Calculated properties

CFeGaMo [P-3m1] / PBEsol / volume: 11.7 Å³/atom
AlKTe2 [P42/m], biaxial ε∥ = +1.5%, (001) plane / r2SCAN / volume: 49.8 Å³/atom
CaSbO3 [C2/m] / PBEsol / volume: 13.5 Å³/atom
ordered GaTe0.5S0.5 [P4/mmm] / SCAN / volume: 21.6 Å³/atom
AuTa5 [C2/m] / HISS / volume: 17.8 Å³/atom
BaMgPb [P4/nmm] / PBEsol / volume: 33.0 Å³/atom
Ca2PtRhSi2 [P21/m], biaxial ε∥ = -0.75%, (001) plane / PET-OMat-S (machine-learned potential) / volume: 19.9 Å³/atom
Zr3Au3Zn3Al2Ga [P-1] / PET-OMat-S (machine-learned potential) / volume: 17.7 Å³/atom
C3Hf4O [Cmmm] / r2SCAN / volume: 12.2 Å³/atom
TaRh2 [I41/amd] / PET-OMat-S (machine-learned potential) / volume: 15.2 Å³/atom
AgIn4LiSn2Sr2 [Amm2] / PET-OMat-S (machine-learned potential) / volume: 27.5 Å³/atom
Sr5TaSb3O15 [P3m1] / MACE-MPA-0 (machine-learned potential) / volume: 13.9 Å³/atom